DFT results

A Hf atom (in C8H24HfN4; bonded to 4 N, and to Cl of the surface) of reacted Hf(NMe2)4 (turned into C8H24ClHfN4 (with Cl from the slab, on Si)) on dimerized (100) surface of Si0.5Ge0.5 with (2×1) periodicity and one chlorine atom adsorbed on each dimer atom (areal coverage of 0.82 per square nanometer) was studied in PBEsol ΔSCF on r2SCAN+rVV10 geometries (remark: its lab check passed, but had no case like this; one random arrangement of the alloy; its calibration, in a metal, may not carry over; other products may be lower; less sure for a transition metal in a compound), where its BE(Hf 4f7/2) relative to E_vac of the surface prior to adsorption (single-line experimental calibration) equals 20.36 eV.

Within harmonic transition-state theory on RPBE//rev-vdW-DF2, the reaction of adsorbed NH3 with adsorbed O to give adsorbed NH2 and adsorbed OH on Rh(111) pre-covered with 11.9 O atoms per nm² (1.01 nm² of surface per periodic cell) is found to have a lg(kf/s⁻¹) at 200 °C, site-normalised, unit coverages of -6.9, a lg(kf/s⁻¹) at 300 °C, site-normalised, unit coverages of -3.5, a lg(kf/s⁻¹) at 400 °C, site-normalised, unit coverages of -1.1 and a log10 of the reverse rate constant in s⁻¹ at 300 °C, per site at unit coverages of 4.7.

a short-circuited capacitor of tetragonal P4mm KNbO3(001) with Ni-terminated NiAl(001) electrodes (16 cation planes thick, ending in NbO2 below and KO above, CsCl-type NiAl strained to fit the film, abrupt single-domain model, polarized toward the top interface, planes counted from the interface that the polarization points away from) was studied in r2SCAN+rVV10 (remark: not checked against measurements), where its out-of-plane polar cation–anion displacement in cation layer 1 equals 0.11 Å, its out-of-plane polar cation–anion displacement in cation layer 2 equals 0.12 Å, its out-of-plane polar cation–anion displacement in cation layer 3 equals 0.15 Å, its out-of-plane polar cation–anion displacement in cation layer 4 equals 0.11 Å, its out-of-plane polar cation–anion displacement in cation layer 5 equals 0.15 Å and its out-of-plane polar cation–anion displacement in cation layer 6 equals 0.10 Å.

Within HISS, a Si vacancy with added 4 H near the interface of HfO2/SiO2 on Si0.75Ge0.25(001) strained to Si (3.1 Å into the Si0.75Ge0.25 from interface 1, its upper (001) face against SiO2) (remark: one site in one model; a nearby site is lower; a lower state of another sort isn't counted; not checked against measurements) is found to have an Eb relative to 4 isolated H atoms (Eb > 0 if bound), EF at midgap of Si0.75Ge0.25 of 13.01 eV.

antipolar o-HfO2 (Pbca) with 12.5% Y cation substitution compensated by 3.12% vacancies on the O sublattice (in-plane lattice fixed to the polar phase's (001) plane at +2% biaxial strain, most stable orientation of this phase, one Hf28Y4O62 special quasirandom structure) was studied in LDA (remark: not checked against measurements), where its relative energy with respect to the ferroelectric Pca2_1 film equals -20.1 meV per formula unit.

Within DD-PBE0 on HSE06 geometries, substitutional Rh on the Al site in corundum (aluminum oxide) (charge -2, spin 1, about C3 symmetry, nucleus: O with 4 Al at 1.80 to 2.08 Å, 4.25 Å from the atom with the most spin, mean of 3 alike) (remark: the sign means little, as η is near 1) is found to have a ¹⁷O quadrupole coupling constant of -2.25 MHz.

Within LDA, α-PbO2-type TiO2 with 1 In for Ti and 1 P for Ti in 16 formula units (lowest arrangement found, stress-free) (remark: the same calculation in r2SCAN+rVV10 missed its lab check; these methods wrongly put other TiO2 phases below rutile; the α-PbO2-type cell's phonons weren't tested) is found to have a ΔE_tot w.r.t. the rutile-type phase of -18.0 meV per formula unit.

Within r2SCAN ΔSCF on r2SCAN+rVV10 geometries, a C atom (in C6H17N2OZr; bonded to 3 H and N; one of 2 alike) of the adsorbed product of the step O-Zr(NEtMe)3* + H2O → O-Zr(NEtMe)2(OH)* + HNEtMe (earlier: Zr(NEtMe)4 binds at O-H and loses NEtMe as HNEtMe) on hydroxylated (0001) slab of hexagonal La2O3 (OH coverage: 10.0 nm⁻²) (areal coverage of 0.83 per square nanometer) (remark: not checked against measurements; one of several forms of this termination; the surface is metastable, as it has a lower form; the product may have lower forms; a little less sure, as it converged slowly) is found to have a C 1s core-level binding-energy shift relative to C bonded to 3 H and N in gaseous Zr(NEtMe)4, averaged over 4 such atoms of -1.52 eV and a final-state (screening) part of the C 1s shift (relative to C bonded to 3 H and N in gaseous Zr(NEtMe)4, a mean over 4 such atoms) of -0.60 eV.